Computed values

With SevenNet-l3i5 (machine-learned potential), we obtain for MgSrZn₂O₄ (space group I4̄2m) a polycrystalline shear modulus in the Voigt-Reuss-Hill approximation of 29.59 GPa, a Hill Young's modulus EH of 79.25 GPa, a c11 of 206.7 GPa, a c12 of 88.20 GPa, a c13 of 79.61 GPa and a c33 of 62.28 GPa.
Calculations on Cu₂CdSiS₂Te₂ (space group Fmm2) with PET-OMat-S (machine-learned potential) yield a polycrystalline shear modulus in the Voigt-Reuss-Hill approximation of 22.24 GPa, a Hill Young's modulus EH of 58.83 GPa, a νH of 0.323, a longitudinal acoustic velocity (polycrystalline average) of 4.077 km s⁻¹, an isotropic aggregate VS of 2.087 km s⁻¹ and a Debye characteristic temperature from elastic data of 241.8 K.
Calculations on LaAg₂Al₃ (space group P6/mmm) with PET-OMAD-S (machine-learned potential) yield a polycrystalline shear modulus in the Voigt-Reuss-Hill approximation of 45.83 GPa, a Hill Young's modulus EH of 116.0 GPa, a c11 of 138.5 GPa, a c12 of 51.89 GPa, a c13 of 47.89 GPa and a c33 of 171.0 GPa.
With MACE-MPA-0 (machine-learned potential), we obtain for CsNaMgO₂ (space group C2/c) a polycrystalline shear modulus in the Voigt-Reuss-Hill approximation of 20.93 GPa, a Hill Young's modulus EH of 54.14 GPa, a highest Gamma-point phonon wavenumber of the calculated cell of 496.4 cm-1, a νH of 0.293, a longitudinal acoustic velocity (polycrystalline average) of 4.211 km s⁻¹ and an isotropic aggregate VS of 2.279 km s⁻¹.
With PET-OMAD-S (machine-learned potential), we obtain for PtCu3 (space group P63/mmc) a polycrystalline shear modulus in the Voigt-Reuss-Hill approximation of 48.99 GPa, a Hill Young's modulus EH of 135.2 GPa, an energy difference ΔE with respect to the Pm3̄m phase of 12.15 meV per atom, a νH of 0.380, a longitudinal acoustic velocity (polycrystalline average) of 4.413 km s⁻¹ and an isotropic aggregate VS of 1.940 km s⁻¹.
With PET-MAD-S 1.6+D3(BJ) (machine-learned potential), we obtain for MgLaCuP2 (space group P3m1) a polycrystalline shear modulus in the Voigt-Reuss-Hill approximation of 44.55 GPa, a Hill Young's modulus EH of 112.4 GPa, a c11 of 148.9 GPa, a c12 of 44.98 GPa, a c13 of 49.74 GPa and a c33 of 122.7 GPa.
Calculations on Pb₅CdSe₆ (space group C2/m) with PET-MAD-S 1.6 (machine-learned potential) yield a polycrystalline shear modulus in the Voigt-Reuss-Hill approximation of 20.98 GPa, a Hill Young's modulus EH of 54.88 GPa, a νH of 0.308, a longitudinal acoustic velocity (polycrystalline average) of 3.095 km s⁻¹, an isotropic aggregate VS of 1.631 km s⁻¹ and a Debye characteristic temperature from elastic data of 177.8 K.
Calculations on InGaTe2S (space group Cm) with MACE-MPA-0+D3(BJ) (machine-learned potential) yield a polycrystalline shear modulus in the Voigt-Reuss-Hill approximation of 12.16 GPa, a Hill Young's modulus EH of 31.85 GPa, a highest Gamma-point phonon wavenumber of the calculated cell of 306.8 cm-1, a mixing energy relative to InGaS₃ and InGaTe₃ in the Cmc21 structure of 43.79 meV per atom and a νH of 0.310.
With PET-MAD-S 1.6 (machine-learned potential), we obtain for LaLuPt₂ (space group Amm2) a polycrystalline shear modulus in the Voigt-Reuss-Hill approximation of 27.55 GPa, a Hill Young's modulus EH of 75.15 GPa, a νH of 0.364, a longitudinal acoustic velocity (polycrystalline average) of 3.170 km s⁻¹, an isotropic aggregate VS of 1.466 km s⁻¹ and a Debye characteristic temperature from elastic data of 173.4 K.
With DFT-r2SCAN, we obtain for YPdP (space group P6₃/mmc) a polycrystalline shear modulus in the Voigt-Reuss-Hill approximation of 50.65 GPa, a Hill Young's modulus EH of 133.6 GPa, a c11 of 228.8 GPa, a c12 of 117.7 GPa, a c13 of 76.48 GPa and a c33 of 149.4 GPa.
Calculations on TiRuPdGa (space group I-4m2) with PET-OMat-S (machine-learned potential) yield a polycrystalline shear modulus in the Voigt-Reuss-Hill approximation of 69.79 GPa, a Hill Young's modulus EH of 185.7 GPa, a c11 of 247.2 GPa, a c12 of 139.8 GPa, a c13 of 159.7 GPa and a c33 of 228.4 GPa.
With PET-MAD-S 1.6+D3(BJ) (machine-learned potential), we obtain for NbS₂H (space group R3m) a polycrystalline shear modulus in the Voigt-Reuss-Hill approximation of 29.91 GPa, a Hill Young's modulus EH of 76.29 GPa, a c11 of 237.6 GPa, a c12 of 78.55 GPa, a c13 of 14.62 GPa and a c33 of 34.96 GPa.